Calculated properties

## perovskite-structured CaHfO$_{3}$, (111) film at +2% biaxial strain, space group P21/c, pseudocubic axes a ≤ b ≤ c
r2SCAN+rVV10 results
remark: this method missed its lab check; r2SCAN+rVV10 missed a lab check of how strain shifts anatase's soft mode
soft-mode frequency ω$_{s}$ in the a direction: 185 cm⁻¹
ω$_{soft}$ (E ∥ b): 185 cm⁻¹
soft phonon frequency for polarization along c: 88 cm⁻¹
soft-mode fraction of the ionic dielectric tensor component ε$_{ion}$,aa: 0.19
relative contribution of the soft mode to the lattice dielectric constant along b: 0.19
c-axis soft-mode contribution normalized to the c-axis ionic dielectric constant: 0.27

## bare TiN(100), tricarbonyl(trimethylenemethane)ruthenium adsorbed on a full inhibitor layer of hexafluoroacetylacetone (enol) (bound by Hhfac → C5HO2F6* + ½ H2; 2.8 per nm²), less one molecule per cell,, 1.78 nm² cell
r2SCAN+rVV10 results
remark: its electronic state is in doubt
d$_{min}$(O_molecule–Ti_surface): 2.62 Å
elevation of the precursor's Ru above the highest non-hydrogen atom of the undisturbed layer: 0.2 Å
net charge of the adsorbed molecule by Bader charge analysis: 0.03 e

## TiO$_{2}$ (anatase, 8 f.u.) with Ti partially replaced by 1 Ca and 2 Ta, lowest arrangement found, stress-free, space group P1
r2SCAN+rVV10 results
remark: not checked against measurements
effective coordination number of Ta: 5.9
maximum Ta displacement from the ideal position: 0.18 Å
mean Ca–X distance (X = bonded atom): 2.275 Å
smallest nearest-neighbor distance around Ca: 2.186 Å
effective coordination number of Ca: 5.7
maximum Ca displacement from the ideal position: 0.09 Å

## superlattice built from repeated rutile TiO$_{2}$/SnO$_{2}$ (101) bilayers, 1 and 1 cation planes in turn, stress-free, space group Pc, the ideal rutile cell's axes
LDA results
remark: not checked against measurements
a-axis lattice constant: 4.620 Å
unit-cell dimension b: 4.655 Å
unit-cell edge length c: 3.072 Å
formula-unit volume: 33.03 Å3
maximum deviation from 90° of the angles between lattice vectors: 0.1 °

## MgAuGa (P$\bar{6}$2m), r2SCAN structure
r2SCAN+SOC + Boltzmann transport with a constant mean free path results
remark: not checked against measurements
three-axis-averaged transverse orbital Δρ/ρ(0) at Bℓ = 100 T nm (ℓ the mean free path): 2.1 %
three-axis-averaged transverse orbital Δρ/ρ(0) at Bℓ = 1000 T nm (ℓ the mean free path): 46 %
longitudinal Lorentz-force magnetoresistance Δρ/ρ$_{0}$ (three-axis mean, B × mean free path = 100 T nm): 0.95 %
longitudinal Lorentz-force magnetoresistance Δρ/ρ$_{0}$ (three-axis mean, B × mean free path = 1000 T nm): 15 %

## gaseous TaCl4(NEt2), name: tetrachloro(diethylamido)tantalum
binary-encounter-Bethe (BEB) theory on Hartree-Fock orbitals with an ωB97M-V threshold results
remark: not checked against measurements; Hartree-Fock's electronic state may differ from DFT's
maximum total electron-impact ionization cross section: 27.6 Å²
electron energy E$_{max}$ at peak ionization cross section: 75 eV

## Ti3SiC2 (P63/mmc), interstitial Ru
optB86b-vdW on r2SCAN geometries results
remark: not checked against measurements
heat of solution of Ru from bulk ruthenium: 0.88 eV

## α-cristobalite SiO2(101) with 4.9 single silanols per nm², band of the Si-O stretch of OH bonded to Si (mixed with the bend of OH bonded to Si; motion of the slab's own bonds; the lower in wavenumber of 2 such; one mode per cell) at the reacting site after the step O-H* + MoOCl4 → O-MoOCl3* + HCl, 1.6 nm² cell
r2SCAN+rVV10 results
remark: the product may have lower forms; less sure, as it couples to atoms that were held
portion of the band attributable to the stated motion: 45 %

## Ir(111), with a quarter layer of O in fcc hollows (2×2), Si atom (in H4NSi3; bonded to H and N, and to 2 Ir of the surface) of reacted trisilylamine (split into H4NSi3 (on Ir and O) and 5 × H (on Ir)), coverage 0.98 per nm²
r2SCAN on r2SCAN+rVV10 geometries results
remark: other products may be lower
Bader atomic charge q(Si) in the electronic ground state: 2.42 e
Bader charge of Si with the core hole (hole charge included): 1.31 e
extra electrons in the adsorbate's Bader volumes with the core hole relative to the ground state (overestimate of charge transfer): 1.71

## amorphous In2O3, O atom (bonded to 4 In; 3.25 Å from the defect) at an O vacancy holding two H (charge 0; as two H on metals; the missing O was bonded to 4 In; nearest metals In at 2.0 Å, In at 2.2 Å, In at 2.3 Å, In at 2.6 Å and In at 3.7 Å)
r²SCAN results
remark: not checked against measurements; a learned potential made the glass; with the core hole its sign may differ
initial-state O 1s core-level binding energy shift relative to the O average in the defect-free film: 0.09 eV
initial-state O 1s core-level binding energy shift relative to the same atom in the defect-free structure: 0.06 eV

## amorphous InGaZnO$_{4}$ quenched at 270 K/ps, H atom (neighbours In at 1.76 Å (which has 5 O); nearest O at 2.50 and 2.73 Å) at interstitial H (charge -1; as H on metal; nearest metals In at 1.8 Å, In at 2.8 Å, Zn at 3.1 Å, Ga at 3.1 Å and Zn at 3.3 Å)
LAK on r2SCAN geometries results
remark: such values missed their lab check, which had only other elements; a learned potential made the glass; usually not the lowest form at this charge
²H quadrupole coupling constant C_Q: 0.058 MHz
EFG tensor asymmetry: 0.05

## isolated neutral Li–Nb atom pair, lowest electronic state found
scalar-relativistic r2SCAN results
HOMO level at 0.35 Å separation: -4.22 eV
HOMO level at 0.4 Å separation: -3.89 eV
HOMO level at 0.45 Å separation: -3.52 eV
HOMO level at 0.5 Å separation: -3.23 eV
HOMO level at 0.6 Å separation: -4.79 eV
HOMO level at 0.7 Å separation: -4.93 eV

## reaction Al(N(CH3)2)(EtCp)* → Al(N(CH3)2)* + (EtCp)* on Al/Ni-terminated NiAl(110)
optB88-vdW//rev-vdW-DF2 results
remark: this method puts whole depositions too far uphill
surface reaction energy ΔE, each adsorbate in its own cell: 0.90 eV

## P42/nmc ZrO$_{2}$ containing 6.25 cation% Y, 6.25 cation% Ga and compensating vacancies on 3.12% of O sites, stress-free, one quasi-random Zr28Y2Ga2O62 cell
r2SCAN+rVV10 results
remark: this method missed its lab check
E − E_Pca2_1: -31.3 meV per formula unit

## an NbOI2-type monolayer of NbOBr2, at +4% strain along the halogen-bridged axis with the other axis held, relaxed from a polar start
r2SCAN+rVV10 results
remark: not checked against measurements
2D stress along the metal-oxygen chain axis (positive if tensile): 0.24 N/m
2D stress along the halogen-bridged axis (positive if tensile): 2.67 N/m

## amorphous Si$_{3}$N$_{4}$ with surface densities of 4.3 NH$_{2}$ and 4.3 NH per nm², reaction [C2H3O2]* + Hf(OiPr)4 → OiPr* + [C2H3O2]Hf(OiPr)3 (Hf(OiPr)4 = tetraisopropoxohafnium) at a full inhibitor layer of acetic acid (bound by AcOH + NH2* → C2H3O2* + NH3; 4.3 per nm²), less one molecule per cell,, 1.16 nm² cell, gas at 10 Pa
transition-state theory on HSE06-D3(BJ)//r2SCAN+rVV10 results
remark: not checked against measurements; crowded by its periodic images; from a constrained structure, not a true saddle; its edge-sharing tetrahedra may be unusually reactive; one patch of a glass that a learned potential made; the slab has a lower form; with estimated vibrations
log10 of the forward rate constant from the adsorbed state (s⁻¹) at 250 °C: -7.9